DFT results

When a free-standing 4.95 nm thick (111) film of Cu (Fm-3m) (24 atomic layers) is calculated with RPBE on rescaled r2SCAN geometries (remark: not checked against measurements), the energy ΔE above the bulk crystalline phase (T = 0 K) is 0.033 eV atom⁻¹ and the excess energy per unit nominal surface area at 0 K is 1.09 J/m2.
We ran RPBE on rescaled r2SCAN geometries on an isolated 0.21 nm thick (0001) slab of hexagonal ruthenium (P6<sub>3</sub>/mmc) (1 atomic layer) (remark: not checked against measurements) and found that its energy ΔE above the bulk crystalline phase (T = 0 K) is 2.248 eV atom⁻¹ and its excess energy per unit nominal surface area at 0 K is 2.78 J/m2.
When an isolated 3.91 nm thick (111) slab of cubic aluminum (Fm-3m) (17 atomic layers) is calculated with PBEsol on rescaled r2SCAN geometries (remark: not checked against measurements), the energy ΔE above the bulk crystalline phase (T = 0 K) is 0.049 eV atom⁻¹ and the excess energy per unit nominal surface area at 0 K is 0.96 J/m2.